Simulation summary

Crystal; System; Method; Remark; NQCC C_Q for ¹⁷O [MHz]
amorphous InGaZnO4 of low density (5.24 g/cm³); "O atom (bonded to 2 In and 2 Zn; 2.79 Å from the defect) at interstitial H (charge -1; as H on metal; nearest metals Ga at 1.6 Å, Zn at 2.4 Å, Zn at 2.4 Å, Zn at 2.8 Å and In at 3.0 Å)"; LAK on r2SCAN geometries; "such values missed their lab check; a learned potential made the glass; usually not the lowest form at this charge"; -1.68